First-principles data

Q: What does DFT (r2SCAN) give for a Zn atom (bonded to 4 O; 3.17 Å from the defect) at interstitial H (charge +1; as a hydroxyl; nearest metals In at 2.6 Å, In at 2.7 Å, In at 2.8 Å, Ga at 2.8 Å and Zn at 2.9 Å) in amorphous InGaZnO4 cooled from the melt at 270 K/ps (remark: not checked against measurements; a learned potential made the glass; includes a lasting rearrangement of the glass; without the cell's charged background, about 0.2 eV higher per unit of positive charge; with the core hole its sign may differ)?
A: The initial-state Zn 1s binding-energy shift (relative to its element's mean in the defect-free film) is 0.52 eV and the initial-state Zn 1s binding-energy shift (relative to the same atom without the defect) is 0.23 eV.

Q: What does DFT (r2SCAN) give for a Zn atom (bonded to 4 O; 3.34 Å from the defect) at an O vacancy (charge +2; the missing O was bonded to 1 In and 3 Zn; nearest metals Zn at 2.0 Å, Zn at 2.0 Å, Zn at 2.3 Å, In at 2.4 Å and In at 3.3 Å) in amorphous In-Ga-Zn oxide (In:Ga:Zn = 1:1:2) (remark: not checked against measurements; a learned potential made the glass; includes a lasting rearrangement of the glass; without the cell's charged background, about 0.2 eV higher per unit of positive charge; with the core hole its sign may differ)?
A: The initial-state Zn 1s binding-energy shift (relative to its element's mean in the defect-free film) is 0.19 eV and the initial-state Zn 1s binding-energy shift (relative to the same atom without the defect) is 0.25 eV.